First-principles data

formula & case & functional & remark & shortest bond from adsorbate Br to surface Co [Å] & largest change in Br-Si bond length on adsorption [Å] \\
\hline
SiBr$_{4}$ adsorbed on the bare (0001) facet of Co & associative (non-dissociative) adsorption at 1.19 nm⁻² & r²SCAN+rVV10 & at best metastable, as a reacted form is lower in r2SCAN+rVV10 & 2.81 & 0.031 \\